1. aqueous conversion of [VO2Cl(H2O)3] (octahedral, singlet) to [VOCl(OH)2] (tetrahedral, singlet), atom balance closed with H2O(liq): ωB97M-V/SMD//B3LYP-D4 with 12 explicit outer waters and a learned potential's vibrations (remark: not checked against measurements; unsure by about 10 kJ/mol) Gibbs energy change under standard-state conditions at 25 °C 3.0 kJ mol⁻¹
2. aqueous conversion of H3P2O7⁻ (singlet, protonated at phosphoryl O ×3) to H3P2O7⁻ (singlet, closed by a hydrogen bond from an acidic OH to another of its oxygens, protonated at phosphoryl O ×3), ligand, in any protonation state: pyrophosphate: PBE0-D3(BJ)/SMD//B3LYP-D4 with no outer waters (remark: not checked against measurements) Gibbs energy change under standard-state conditions at 25 °C -15.2 kJ mol⁻¹
3. aqueous conversion of [Zn(C2O4)2(H2O)]²⁻ (trigonal bipyramidal, singlet, ligand bound by 4 carboxyl O) to [Zn(C2O4)2]²⁻ (tetrahedral, singlet, ligand bound by 4 carboxyl O), balanced by liquid water; ligand, in any protonation state: oxalate: r2SCAN-D4/SMD//B3LYP-D4 with no outer waters (remark: not checked against measurements) Gibbs energy change under standard-state conditions at 25 °C 14.1 kJ mol⁻¹
4. the aqueous conversion of [Hf(H3SiO4)2(OH)2(H2O)2] (octahedral, singlet, ligand bound by 2 O, protonated at O ×6) to [Hf(H3SiO4)2(OH)2(H2O)3] (pentagonal bipyramidal, singlet, ligand bound by 2 O, protonated at O ×6), balanced by liquid water; ligand, in any protonation state: silicate: PBE0-D3(BJ)/SMD//B3LYP-D4 with no outer waters (remark: not checked against measurements) Gibbs energy change under standard-state conditions at 25 °C 28.7 kJ mol⁻¹
5. aqueous conversion of [Ta(O2)2(OH)2(H2O)]⁻ (distorted pentagonal bipyramidal, singlet, ligand bound by 4 O) to [Ta(O2)2(OH)2]⁻ (trigonal prismatic, singlet, ligand bound by 4 O), balanced by liquid water; ligand, in any protonation state: peroxide: r2SCAN-D4/SMD//B3LYP-D4 with no outer waters (remark: not checked against measurements) Gibbs energy change under standard-state conditions at 25 °C 8.3 kJ mol⁻¹
6. aqueous conversion of [Ni(C6H5O7)(H2O)3]⁻ (octahedral, triplet, ligand bound by 1 alcohol OH and 2 carboxyl O, protonated at coordinated alcohol O) to [Ni(C6H5O7)(H2O)4]⁻ (octahedral, triplet, ligand bound by 1 alcohol OH and 1 carboxyl O, protonated at coordinated alcohol O), balanced by liquid water; ligand, in any protonation state: citrate: ωB97M-V/SMD//B3LYP-D4 with no outer waters (remark: not checked against measurements) Gibbs energy change under standard-state conditions at 25 °C 32.6 kJ mol⁻¹
7. aqueous conversion of [MoO2Cl(OH)(H2O)2] (distorted octahedral, singlet) to [MoO2Cl(OH)] (tetrahedral, singlet), atom balance closed with H2O(liq): LC-ωPBE-D3(BJ)/SMD//B3LYP-D4 with no outer waters (remark: not checked against measurements) Gibbs energy change under standard-state conditions at 25 °C 2.4 kJ mol⁻¹
8. aqueous conversion of [Fe(H2PO2)(H2O)5]²⁺ (octahedral, sextet, ligand bound by 1 O) to [Fe(H3PO2)(OH)(H2O)4]²⁺ (octahedral, sextet, ligand bound by 1 O, protonated at O), balanced by liquid water; ligand, in any protonation state: hypophosphite: r2SCAN-D4/SMD//B3LYP-D4 with no outer waters (remark: not checked against measurements) Gibbs energy change under standard-state conditions at 25 °C 2.2 kJ mol⁻¹